Simulation summary

As measured, Na3Sb (P63/mmc) has a = 5.366 Å (Na3As type). Na3As-type trisodium antimonide was studied in r2SCAN+D4, where its lattice parameter along the a axis equals 5.315 Å and its c equals 9.454 Å.